V₂O₃ in #12, (100) surface plane, d_slab = 9.9 Å / r²SCAN / work function 4.9 eV [lab value: V2O3 (R-3c): work function 4.9 eV (average for clean surface)]
Al₃Mo₂V₂ in #166, (0001) surface plane, d_slab = 12.3 Å / GGA-PBEsol / work function 4.3 eV